Calculated properties

| Crystal | Case | Functional | Result |
|---|---|---|---|
| first intermediate in the aqueous cleavage of the Ge-O bond of GeF3-OSi(OH)3 (a cluster model of a silicate of Ge) by acid hydrolysis with H3O⁺ | 3 further explicit waters, etchant at 1 mol/L, associative path; at this point: adduct | B3LYP-D4/C-PCM | length of the Ge–O bond to the leaving group 1.751 Å |
| gas-phase conversion of GeH<sub>4</sub> to GeH<sub>3</sub>OC(CH<sub>3</sub>)(O) via protonolysis by CH<sub>3</sub>C(O)OH with release of H<sub>2</sub> | - | ωB97X-D3(BJ) | length of the new germanium–oxygen bond in the first reaction product 1.83 Å; MBO(Ge–O) for the new bond in the first product 0.91; charge on Ge in the first product from Hirshfeld population analysis 0.39 e; bond length d_H-H (new bond in product 2) 0.76 Å; Mayer bond order (MBO) of the H–H bond formed in the second product 1.00 |
| intermediate in the aqueous cleavage of the Ge-O bond of Ge(GeH3)(OH)2-OGeH3 (a cluster model of germanium's native oxide) by HCl | 3 further explicit waters, etchant at 1 mol/L, its parts already together, associative path; at this point: adduct | B3LYP-D4/C-PCM | length of the Ge–O bond to the leaving group 1.995 Å; Ge–Cl bond distance (new bond) 2.494 Å; ∠(new ligand–central atom–leaving group) 173 ° |
| fourth TS on the aqueous pathway for F⁻-induced Ge–O bond cleavage in the Ge(OH)–OGeOH cluster representing GeO | 3 further explicit waters, etchant at 1 mol/L, associative path; at this point: Ge-F forms and Ge-O breaks | B3LYP-D4/C-PCM | length of the Ge–O bond to the leaving group 2.245 Å; imaginary frequency (absolute value) 62 cm-1; internuclear distance of the nascent Ge–F bond 2.824 Å; entering group–reaction centre–leaving group angle 167 ° |
| second transition state in the aqueous cleavage of the Ge-O bond of Ge(GeH3)2(OH)-OGeH3 (a cluster model of germanium's native oxide) by acid hydrolysis with H3O⁺ | 3 further explicit waters, etchant at 1 mol/L, associative path; at this point: Ge-O breaks and H transfer | B3LYP-D4/C-PCM | length of the Ge–O bond to the leaving group 2.660 Å; imaginary frequency (absolute value) 549 cm-1 |
| first transition state in the aqueous cleavage of the Ge-O bond of GeH(GeH3)2-OH (a cluster model of germanium) by water | 3 further explicit waters, in pure water, associative path; at this point: Ge-O forms and 2 H transfers | B3LYP-D4/C-PCM | length of the Ge–O bond to the leaving group 2.100 Å; imaginary frequency (absolute value) 400 cm-1; internuclear distance of the nascent Ge–O bond 2.295 Å; entering group–reaction centre–leaving group angle 168 ° |